Computed values

When AlAs4GaInSb (I-4, no. 82) is calculated with LAK (remark: doubtful: it includes the strain energy of another functional's geometry), the ΔH_mix relative to InGa2AlAs4 (I-4) and InSb2AlAs4 (I-4) is 49.31 meV per atom.